Simulation summary

* SiO₂(101) (α-cristobalite, 4.9 single silanols/nm²), band of the Hf-O stretch of OH bonded to Hf (mixed with the bend of OH bonded to Hf; the 2nd highest in wavenumber of 3 such; one mode per cell) at the reacting site before the step Hf-O-H* + SiH(NMe2)3 → Hf-O-SiH(NMe2)2* + HNMe2 (earlier: HfCl4 binds at O-H and loses Cl as HCl, then H2O replaces the grafted group's Cl with OH, releasing HCl (three times)), 1.6 nm² cell: PBEsol bond length averaged over the stretching bonds 1.993 Å
* (101̄0) face of AlN whose topmost Al atoms each carry one NH₂ and whose topmost N atoms each carry one H, band of the Al-N stretch of NH bonded to Al and Hf (mixed with the bend of NH bonded to Al and Hf; twist of NH2 bonded to Al and Hf; one mode per cell) at the reacting site before the step N-H* + N-Hf(NH2)3* → (N)2Hf(NH2)2* + NH3 (earlier: HfCl4 binds at N-H and loses Cl as HCl, then NH3 replaces the grafted group's Cl with NH2, releasing HCl (three times)), 0.9 nm² cell: r2SCAN+rVV10 bond length averaged over the stretching bonds 1.808 Å, bond-parallel Cartesian force constant k∥ between the two bonded atoms 15.7 eV/Å², contrib. of named motion to band 32 %
* hydroxylated α-Al2O3(0001), with 15.3 bridging OH per nm², band of the O-H stretch of weakly hydrogen-bonded OH bonded to two Al (the lower in wavenumber of 2 such; one mode per cell) at the reacting site before the step O-SiMe3* + Al2Me6 → O-Al2Me5* + SiMe4 (earlier: SiMe3(NMe2) binds at O-H and loses NMe2 as HNMe2), 1.4 nm² cell: r2SCAN+rVV10 bond length averaged over the stretching bonds 0.957 Å, bond-parallel Cartesian force constant k∥ between the two bonded atoms 50.4 eV/Å², H-bond length d(H···C) 2.28 Å
* clean Ir(111), band of the symmetric Co-C stretch of CH bonded to two C and Co (one mode per cell) at the reacting site after the step CoCp(CO)2 → Co(C5H5)(CO)* + CO*, 1.0 nm² cell: PBEsol (remark: the product may have lower forms) bond length averaged over the stretching bonds 2.052 Å